| Formula | Space group | Functional | Computed band-gap energy [eV] |
|---|---|---|---|
| monoclinic Au6 Sn1 Zn5 | P2/m, no. 10 | HSE06 hybrid DFT | 0.0 |